First-principles data

| compound | symmetry | functional | calculated electronic band gap [eV] |
|---|---|---|---|
| F6LiRb2Sc | Fm-3m | HSE12 | 10.13 |